Ca-Zn-Pb compound Ca4ZnPb2 (R-3m, no. 166), at the lattice parameters of Ca4HgPb2 by HSE06 → computed bandgap 0.0 eV
Au5Pd (P4/mmm) by PBEsol → V/N 17 A^3/atom
RbMoTeO6 (P-31m) by r²SCAN → near-Fermi-level density of states (DOS, window half-width ≈ 0.4 eV) 0.220 states/eV per atom, spin polarisation of the electronic states near the Fermi level 51.09 %, maximum site-projected spin moment 0.618 μB, energy relative to the P312 ordering 37.24 meV/atom
PbSnS2 (Amm2), -0.5% biaxial strain in the (001) plane by MS0 → electron effective mass m* 0.21 m₀
La6GdSe8 (lanthanum gadolinium selenide) (Fm-3m, no. 225), -3.6% biaxial strain parallel to (001), zero out-of-plane strain by PBEsol → magnetic moment per atom 0.5 μ_B/atom
Co-Pt compound Co2Pt3 (R-3m, no. 166) by PBEsol → near-Fermi-level density of states (DOS, window half-width ≈ 0.2 eV) 1.181 states/eV per atom, spin polarisation of the electronic states near the Fermi level -32.13 %, maximum site-projected spin moment 1.809 μB
C8H32B6CrO2 (P21/c), at 1.5 GPa by r2SCAN+rVV10 (remark: not the ground state; doubtful: the cells may be in different spin or electronic states, so their differences needn't come from the stated change) → maximum site-projected spin moment 3.087 μB
Cs2MgSi (cesium magnesium silicide) (Cmcm, no. 63) by PET-OMat-S (machine-learned potential) → heat of formation 0.1 eV atom⁻¹
VTaSiC3 (P3m1), +1% uniaxial strain along [1-100], other dimensions held by r²SCAN → computed bandgap 0.0 eV
Ag2AsCs4Sb (Amm2, no. 38) by PBEsol → heat of formation -0.4 eV atom⁻¹
Hf2PtNiSi2 (hafnium platinum nickel silicide) (R3m, no. 160) by HSE06 (remark: doubtful: it includes the strain energy of another functional's geometry) → heat of formation -1.0 eV atom⁻¹
CdZnTe2 (cadmium zinc telluride) (R3m, no. 160), -3% biaxial strain parallel to (0001), zero out-of-plane strain by vdW-DF-cx+U → E(ε) − E(0) 18.32 meV/atom, mean in-plane stress (negative in compression) -3.347 GPa